First-principles data

With r²SCAN-D4//ωB97X-D3(BJ), we obtain for the gas-phase ion-pair formation e⁻ + SiCl2(NCMe) → SiCl(NCMe)⁺ + Cl⁻ + e⁻ (NCMe: acetonitrile) (remark: not checked against measurements) a thermochemical threshold at 0 K of 6.67 eV.
With B2GP-PLYP-D3(BJ)//ωB97X-D3(BJ), we obtain for the gas-phase dissociative ionization e⁻ + SiCl3(OtBu) → SiCl2(OtBu)⁺ + Cl + 2 e⁻ (remark: not checked against measurements) a thermochemical threshold at 0 K of 11.61 eV.
With r²SCAN-D4//ωB97X-D3(BJ), we obtain for electron ionization of gaseous YCl3(CO) with neutral loss of YCl3 to leave CO⁺ and 2 free electrons (remark: not checked against measurements) a thermochemical threshold at 0 K of 14.47 eV.
With ωB97M-V//ωB97X-D3(BJ), we obtain for the gas-phase dissociative ionization e⁻ + Te2 → Te⁺ + Te + 2 e⁻ (parent molecule: ditellurium) (remark: not checked against measurements) a thermochemical threshold at 0 K of 11.15 eV.
With CCSD(T)//ωB97X-D3(BJ), we obtain for dissociative electron attachment to gas-phase Si(NCO)3 forming NCO⁻ and Si(NCO)2 (remark: not checked against measurements) a thermochemical threshold at 0 K of -0.35 eV.
With PBE0-D3(BJ)//ωB97X-D3(BJ), we obtain for the gas-phase dissociative electron attachment e⁻ + cyclohexene → C6H9 (SMILES [CH]1C=CCCC1) + H⁻ (remark: not checked against measurements) a thermochemical threshold at 0 K of 2.76 eV.
With ωB97M-V//ωB97X-D3(BJ), we obtain for the gas-phase dissociative electron attachment e⁻ + TaMeCl3 → TaMeCl2⁻ + Cl (remark: not checked against measurements; a ground state's spin is unsure) a thermochemical threshold at 0 K of 3.50 eV.
With CCSD(T)//ωB97X-D3(BJ), we obtain for the gas-phase dissociative electron attachment e⁻ + MoO2(NH2) → MoO2⁻ + NH2 (remark: not checked against measurements; some of this molecule's thresholds have a large triples correction) a thermochemical threshold at 0 K of 2.19 eV.
With PBE0-D3(BJ)//ωB97X-D3(BJ), we obtain for the gas-phase dissociative ionization e⁻ + MoCl5(NHMe) → MoCl5⁺ + NHMe + 2 e⁻ (remark: not checked against measurements) a thermochemical threshold at 0 K of 10.57 eV.
Calculations on the gas-phase dissociative electron attachment e⁻ + Ru(EtCp)Et → Ru(EtCp)⁻ + C2H5 with B2GP-PLYP-D3(BJ)//ωB97X-D3(BJ) (remark: not checked against measurements; a ground state's spin is unsure) yield a thermochemical threshold at 0 K of 2.75 eV.
Calculations on the gas-phase dissociative ionization e⁻ + SnMe2(OH)2 → SnMe2(OH) + OH⁺ + 2 e⁻ with r²SCAN-D4//ωB97X-D3(BJ) (remark: not checked against measurements) yield a thermochemical threshold at 0 K of 16.88 eV.
With CCSD(T)//ωB97X-D3(BJ), we obtain for the gas-phase dissociative ionization e⁻ + GeH3(OH) → GeH2(OH)⁺ + H + 2 e⁻ (remark: not checked against measurements) a thermochemical threshold at 0 K of 11.05 eV.
Calculations on the gas-phase dissociative ionization e⁻ + ReO2Me → ReO2⁺ + CH3 + 2 e⁻ with CCSD(T)//ωB97X-D3(BJ) (remark: not checked against measurements; some of this molecule's thresholds have a large triples correction; a ground state's spin is unsure) yield a thermochemical threshold at 0 K of 12.57 eV.
With PBE0-D3(BJ)//ωB97X-D3(BJ), we obtain for the gas-phase dissociative electron attachment e⁻ + MgH(OEt) → Mg(OEt) + H⁻ (remark: not checked against measurements) a thermochemical threshold at 0 K of 2.20 eV.
Calculations on the gas-phase ion-pair formation e⁻ + nPrOH → CH3CH2CH2O⁺ (rearranged) + H⁻ + e⁻ (parent molecule: 1-propanol) with CCSD(T)//ωB97X-D3(BJ) (remark: not checked against measurements) yield a thermochemical threshold at 0 K of 9.85 eV.
Calculations on the dissociative (e,2e) reaction of gas-phase RuCl(CO)4 leading to neutral Ru(CO)4 and the Cl⁺ ion with r²SCAN-D4//ωB97X-D3(BJ) (remark: not checked against measurements) yield a thermochemical threshold at 0 K of 15.91 eV.
With B2GP-PLYP-D3(BJ)//ωB97X-D3(BJ), we obtain for the gas-phase dissociative ionization e⁻ + TiEtCl → TiCl + C2H5⁺ + 2 e⁻ (remark: not checked against measurements) a thermochemical threshold at 0 K of 10.62 eV.
With r²SCAN-D4//ωB97X-D3(BJ), we obtain for the electron-induced gas-phase heterolysis of CF3CH2CHF2 to CHF2CH2⁺ and CF3⁻ with rearrangement of the cation (parent molecule: 1,1,1,3,3-pentafluoropropane) (remark: not checked against measurements) a thermochemical threshold at 0 K of 9.96 eV.
Calculations on the gas-phase dissociative electron attachment e⁻ + B(iPr)Cl2 → B(iPr)Cl⁻ + Cl with PBE0-D3(BJ)//ωB97X-D3(BJ) (remark: not checked against measurements) yield a thermochemical threshold at 0 K of 4.63 eV.
With ωB97M-V//ωB97X-D3(BJ), we obtain for the dissociative attachment of a free electron to MnO2F (gas phase, products MnOF⁻ and O) (remark: not checked against measurements; unsure, as CCSD(T) disagrees; a ground state's spin is unsure) a thermochemical threshold at 0 K of 0.92 eV.
Calculations on the gas-phase dissociative ionization e⁻ + Ga(OEt)3 → Ga(OEt)2⁺ + OEt + 2 e⁻ with r²SCAN-D4//ωB97X-D3(BJ) (remark: not checked against measurements; a structure keeps a stray imaginary mode) yield a thermochemical threshold at 0 K of 10.46 eV.
Calculations on the gas-phase dissociative ionization e⁻ + SiH2(SiMe3) → SiH2⁺ + SiMe3 + 2 e⁻ with ωB97M-V//ωB97X-D3(BJ) (remark: not checked against measurements) yield a thermochemical threshold at 0 K of 11.50 eV.
With PBE0-D3(BJ)//ωB97X-D3(BJ), we obtain for the gas-phase dissociative electron attachment e⁻ + HfCpCl3 → HfCpCl2 + Cl⁻ (remark: not checked against measurements) a thermochemical threshold at 0 K of 1.47 eV.
With B2GP-PLYP-D3(BJ)//ωB97X-D3(BJ), we obtain for the gas-phase dissociative electron attachment e⁻ + B(CH2SiMe3)Cl2 → B(CH2SiMe3)Cl⁻ + Cl (remark: not checked against measurements) a thermochemical threshold at 0 K of 4.61 eV.